First-principles data

r2SCAN predicts that a substitutional Mn impurity at the Ga site (Mn_Ga) in IGZO (space group P2/m, monoclinic) (cation-ordered supercell, global-minimum configuration found per charge state) (remark: not checked against measurements) has a V_rel (q = 0) of 0.5 Å³.

harmonic transition-state theory on optB88-vdW//rev-vdW-DF2 predicts that the reaction Al(Me-amd)Cl2* → AlCl2* + Me-amd* on Al-terminated RuAl(100) (Me-amd: N,N'-dimethylacetamidinate) (remark: the same calculation in rev-vdW-DF2 missed its lab check on barriers) has a base-10 logarithm of the forward reaction rate constant in s⁻¹ at 200 °C of -1.0, a base-10 logarithm of the forward reaction rate constant in s⁻¹ at 300 °C of 1.7, a base-10 logarithm of the forward reaction rate constant in s⁻¹ at 400 °C of 3.6, a log10 of the reverse reaction rate per site in s⁻¹ at unit coverages and 300 °C of 4.3 and a log₁₀ of the surface reaction probability per collision from the gas phase at 300 °C of 0.0.

r2SCAN ΔSCF on r2SCAN+rVV10 geometries gives an O atom (in C4H12NO3Si; bonded to C and O; accepting an H bond from O) of the adsorbed product of the step O-SiMe2(NMe2)* + O3 → O-SiMe(NMe2)(CH2-OOOH)* (earlier: SiMe2(NMe2)2 binds at O-H and loses NMe2 as HNMe2) on (101) face of alpha-cristobalite SiO2 carrying 4.9 hydroxyls per square nanometre as single silanols (surface coverage 0.61 nm⁻²) (remark: not checked against measurements; the product may have lower forms) an O 1s CLS vs. O-bonded O in gas-phase O3 of -2.44 eV, an O 1s BE shift due to initial-state effects (reference: O attached to one O in an isolated O3 molecule) of -0.68 eV and a core-hole relaxation part of ΔEB(O 1s) w.r.t. O bound to a neighbouring O in gas-phase O3 of -1.76 eV.

PBE0-D3(BJ)//ωB97X-D3(BJ) gives the gas-phase dissociative electron attachment e⁻ + SiCl3(NH2) → SiCl2(NH2) + Cl⁻ (remark: not checked against measurements) a minimum energy thermochemically required for the reaction at 0 K of 1.12 eV.

transition-state theory on rev-vdW-DF2//r2SCAN+rVV10 gives the reaction H2O(g) → OH* + H* (dissociative adsorption; OH goes to the Si atom and H to the C atom) at an atom of a step's edge and a top atom bonded to it (bare C and bare Si) on otherwise H-covered 4H-SiC(0001) with bilayer steps (2.62 nm² cell) (remark: r2SCAN+rVV10 missed its lab check on barriers) a base-10 logarithm of the per-site rate (s⁻¹, per free site) of barrier crossing from the gas at 1 Torr and 1600 °C of 4.6, a log₁₀ of the first-order rate constant for reaction from the adsorbed state, in s⁻¹, at 1100 °C of 12.1, a log₁₀ of the first-order rate constant for reaction from the adsorbed state, in s⁻¹, at 1350 °C of 12.2 and a log₁₀ of the first-order rate constant for reaction from the adsorbed state, in s⁻¹, at 1600 °C of 12.3.

r2SCAN+rVV10//rev-vdW-DF2 predicts that the reaction NH3* → NH2* + H* on Ir(111) precovered with 7.8 F per nm² (1.03 nm² cell) (remark: the same calculation in rev-vdW-DF2 missed its lab check on clean surfaces' barriers; any barrier to entering the layer is left out) has a saddle-point energy with respect to the gaseous reactant of -0.73 eV.

PBE0-D3(BJ)//ωB97X-D3(BJ) gives the In(NH2)2⁺ + H + 2e⁻ channel in electron ionization of gaseous InH(NH2)2 (remark: not checked against measurements) a minimum energy thermochemically required for the reaction at 0 K of 9.54 eV.

CCSD(T)//PBE0-D3(BJ) gives the gas-phase reaction Ba(Me-amd)2 + H2O → Ba(OH)(Me-amd) + HMe-amd (Me-amd: N,N'-dimethylacetamidinato) (remark: not checked against measurements) a reaction enthalpy at 298 K of 19.7 kJ mol⁻¹.

HSE06 on r2SCAN geometries predicts that a Ga atom (bonded to 5 O; 2.40 Å from the defect) at an O vacancy holding two H (charge +2; as one H on metal and a hydroxyl; the missing O was bonded to 2 In, 1 Ga and 1 Zn; nearest metals Zn at 1.9 Å, In at 2.2 Å, Ga at 2.4 Å, In at 2.6 Å and Zn at 3.2 Å) in amorphous mixed oxide of indium, gallium and zinc in the atomic proportions 2:1:2 (remark: such values missed their lab check; a learned potential made the glass; the sign means little, as η is near 1) has a C_Q(⁷¹Ga) of 23.1 MHz.

B2GP-PLYP-D3(BJ)//ωB97X-D3(BJ) gives the gas-phase dissociation Mo(MeCp)(CO)2(NO) → Mo(MeCp)(CO)2 + NO (remark: not checked against measurements) a bond strength (BDE, 0 K) of 4.01 eV.

HSE06 on r2SCAN+rVV10 geometries gives Hf0.5Zr0.5O2:Fe (18.8 cat%) in the monoclinic P21/c phase with compensating V_O on 4.69% of sites (zero external stress, random alloy modelled by one Hf13Zr13Fe6O61 SQS) (remark: not checked against measurements; an electronic state is unsure) a calculated electronic band gap (counting any defect levels) of 3.32 eV.

transition-state theory on optB88-vdW//r2SCAN+rVV10 gives bis(cyclopentadienyl)ruthenium adsorbed on a full inhibitor layer of ethanol (bound by EtOH → C2H5O* + ½ H2; 6.7 per nm²) on pristine (100) surface of TiN (cell footprint 1.78 nm²) (remark: not checked against measurements; with estimated vibrations) an Arrhenius desorption activation energy of the intact molecule at 250 °C of 0.50 eV, a log10 of the rate coefficient for molecular desorption in s⁻¹ at 150 °C of 10.3, a log10 of the rate coefficient for molecular desorption in s⁻¹ at 250 °C of 11.5 and a log10 of the rate coefficient for molecular desorption in s⁻¹ at 350 °C of 12.2.